compound; case; functional; shortest bond from adsorbate I to surface Ru [Å]
atomic I adsorbed on Ru/Si-terminated CsCl-type RuSi(110) precovered with 3.1 PF3 per nm²; slab area 0.97 × 10⁻¹⁴ cm² per cell; rev-vdW-DF2; 2.84
I adatom on the Ru(0001) surface with an initial Cl areal density of 5.9 nm⁻²; slab area 1.02 × 10⁻¹⁴ cm² per cell; rev-vdW-DF2; 2.73